DFT-PBEsol gives a (100) slab of Cd3SSe2 (I-4m2) (6.5 Å thick layer) (remark: doubtful: it includes the strain energy of another functional's geometry) a surface energy per unit area of 0.4 J/m2.

DFT (LDA) gives GaAl5As2P4 (Cm) (remark: doubtful: it includes the strain energy of another functional's geometry) a GaAl5As6–GaAl5P6 mixing energy (C2/m endmembers as reference) of 6.069 meV per atom.

DFT-PBE gives a (100) slab of zirconia (Pca21) (5.3 Å thick layer) (remark: doubtful: the cells may differ in a second way, such as a distortion that only some of them made, so their differences needn't come from the stated change) an ionisation energy of 7.3 eV.

DFT (LDA) gives the (110) surface of FeCoNi2 (Pmmm) (8.0 Å film) a magnetic moment per atom of 1.4 Bohr magnetons per atom.